crystal; symmetry; system; method; remark; result; experiment
NbO4V; #8; neutral vacancy on the vanadium sublattice (5-fold site), 36-atom simulation cell; DFT-PBEsol; doubtful: the average over energy may be far from the value at the Fermi level itself, and can even change the other way; electronic DOS in a window of about ±0.4 eV centered on the Fermi energy 0.317 states/eV per atom; -
MnNSiY(100) slab; #129; slab thickness = 3.6 Å; DFT-PBEsol; -; surface energy γ 1.83 J/m2; -
Be2CuGaTe4; #121; -; mBJ; -; "calculated widest gap in the density of states around EF 1.326 eV; calculated gap between the highest occupied and lowest unoccupied levels 1.326 eV"; -
TiRu2Al; P4/mmm; (110) surface, 6.4 Å film; PET-OMat-S (machine-learned potential); -; surface energy γ 2.38 J/m2; -
ordered Sn0.25Ge0.75; #8; bismuth-on-germanium substitution (site 10 of 12), substituted fraction x = 1/36; DFT-r2SCAN; -; substitution energy 0.84 eV; -
Ca2MoO5(100) slab; #5; slab thickness = 12.9 Å; LAK; -; calculated band gap Eg 3.14 eV; -
C3GeSi3Sn; #156; neutral hydrogen interstitial defect, 48-atom simulation cell; DFT-HSE06; doubtful: the cells may differ in a second way, such as a distortion that only some of them made, so their differences needn't come from the stated change; electronic DOS in a window of about ±0.4 eV centered on the Fermi energy 0.085 states/eV per atom; -
CRhV2(11-20) slab; #194; slab thickness = 5.7 Å; DFT (LDA); doubtful: it includes the strain energy of another functional's geometry; surface energy γ 3.51 J/m2; -
Al3PtTi2; #74; neutral oxygen interstitial defect, 24-atom simulation cell; DFT-PBEsol; -; electronic DOS in a window of about ±0.4 eV centered on the Fermi energy 0.646 states/eV per atom; -
Cu3Au-type Ir3Ti; -; vanadium-on-iridium substitution, substituted fraction x = 1/24; DFT-PBEsol; -; substitution energy 0.49 eV; -
Ga5Rh6Sc(010) slab; #65; slab thickness = 6.4 Å; DFT-PBEsol; -; electronic DOS in a window of about ±0.2 eV centered on the Fermi energy 0.527 states/eV per atom; -
Al2O6PbZr(11-20) slab; #164; slab thickness = 5.2 Å; r2SCAN+rVV10; -; surface energy γ 0.87 J/m2; -
Sc3Ru2Pt; -; (101) film, about 12 Å thick ({310} on the underlying cubic axes), with Rh for the outermost Ru; DFT-HSE06; doubtful; electronic DOS in a window of about ±0.2 eV centered on the Fermi energy 0.362 states/eV per atom; -
NbReS4; P-1; sheet, 1 layer; DFT-r2SCAN; -; CBM depth below vacuum 5.87 eV; -
AgO7P2Sc; #5; neutral vacancy on the oxygen sublattice (site 3 of 4), supercell size: 33 atoms, reference: pure elements; DFT-HSE06; doubtful: it includes the strain energy of another functional's geometry; E_form 4.70 eV; -
Ba3In2Sn3; Cmcm; Cd substituting for Sn (9-fold site), 16.7% Cd; DFT (LDA); -; electronic DOS in a window of about ±0.4 eV centered on the Fermi energy 0.472 states/eV per atom; -
Ti3Rh2Pd; P4/mmm; -; DFT-PBEsol; -; compression modulus 194 GPa; -
As2BiSc4; #11; neutral vacancy on the bismuth sublattice, supercell size: 28 atoms, reference: pure elements; optB86b-vdW; doubtful: it includes the strain energy of another functional's geometry; E_form 3.28 eV; -
alumina(010) slab; #14; slab thickness = 6.0 Å; DFT-PBEsol; -; surface energy γ 1.13 J/m2; Al2O3 (phase not stated): mean surface energy = 0.905 J/m² (face)
BiSbSe3; #31; 2D form, layer count 2; HSEsol; -; calculated band gap Eg 1.20 eV; -
Al4CoCu5; #12; -; DFT-HSE06; -; calculated band gap Eg 0.00 eV; -
ordered Sr0.8Ca0.2O(110) slab; #87; slab thickness = 22.6 Å; rigid-ion Morse (force field); -; surface energy γ 0.92 J/m2; -
nickel diselenide; #164; 2D form, number of layers: 1; DFT-r2SCAN; -; CBM depth below vacuum 4.97 eV; -
In5RuY; #123; neutral yttrium self-interstitial, 28-atom simulation cell; DFT-r2SCAN; -; electronic DOS in a window of about ±0.4 eV centered on the Fermi energy 0.379 states/eV per atom; -